First-principles data

amorphous InGaZnO$_{4}$, O atom (bonded to 1 In, 1 Ga and 1 Zn; 2.38 Å from the defect) at interstitial H (charge -1; as a hydroxyl; nearest metals Zn at 2.3 Å, Zn at 2.5 Å, Ga at 2.6 Å, Zn at 2.6 Å and Ga at 2.7 Å)
functional: LAK on r²SCAN geometries
remark: such values missed their lab check; a learned potential made the glass; metals trap two of the electrons, and in HSE06 such forms are almost never as stable as charge +1
¹⁷O quadrupolar coupling constant C_Q: 3.82 MHz